Simulation summary

## tetragonal Hf4Ru5Zn [P4/mmm], Ru_Zn^0, 40-atom supercell
DFT (r2SCAN) results
mean outward shift of the defect site's first shell of neighbours: 0.002 Å
largest shift of a host atom: 0.033 Å

## orthorhombic CrSeBr [Pmmn]
DFT (LDA) results
net moment: 1.00 μB per atom

## InAl4As3Sb2 [Imm2], (100) surface, 8.4 Å film
PBEsol+D3 results
remark: doubtful: it includes the strain energy of another functional's geometry
surface energy: 0.83 J/m²

## (10-11)-oriented rhombohedral KSnF3 surface [R-3], 16.0 Å thick layer
DFT (r2SCAN) results
theoretical smallest direct gap: 4.025 eV